Computed values

HSE06 gives N on S's site next to Nb on Mo's site in 2H-MoS2 (space group P63/mmc) (2H polytype, at the measured lattice, charge 0, Cs symmetry) an average N–Mo bond length over 2 bonds to the defect N of 1.977 angstrom.